LaSc2RhTe6 [Cmc21] was studied in HSE06 hybrid DFT, where its computed Eg^dir equals 1.44 eV, its calculated density equals 5.56 g/cm3 and its E_compound − E_competing phases equals 72 meV per atom. Ti3O3N2 [Cmcm] was studied in HSE06 hybrid DFT, where its computed Eg^dir equals 2.90 eV, its calculated density equals 4.03 g/cm3 and its E_compound − E_competing phases equals 13 meV per atom. Within HSE06 hybrid DFT, LaZn₃AlTi₃O₁₂ [R3̄] is found to have a computed Eg^dir of 3.87 eV, a computed band-gap energy (incl. SOC) of 3.86 eV, a calculated density of 5.66 g/cm3 and an E_compound − E_competing phases of 85 meV per atom. Within HSEsol, Ge₅Si₃Se₈S₈ [P222] is found to have a computed Eg^dir of 2.56 eV, a computed band-gap energy (incl. SOC) of 2.45 eV, a calculated density of 2.65 g/cm3 and an E_compound − E_competing phases of 34 meV per atom.